First-principles data

neutral He atom interacting with a neutral Ti atom in vacuum, ΔE = E_pair − ΣE_atom, lowest electronic state identified | scalar-relativistic CCSD(T) (remark: not checked against measurements) | interaction energy (2 Å apart) 0.692 eV | interaction energy (2.2 Å apart) 0.513 eV | interaction energy (2.4 Å apart) 0.373 eV
neutral Br atom interacting with a neutral Pb atom in vacuum, ΔE = E_pair − ΣE_atom, lowest electronic state identified | scalar-relativistic CCSD(T) (remark: not checked against measurements; lacks spin-orbit coupling, which matters here) | interaction energy (1.8 Å apart) 7.103 eV | interaction energy (2 Å apart) 0.935 eV | interaction energy (2.2 Å apart) -1.861 eV | interaction energy (2.4 Å apart) -2.974 eV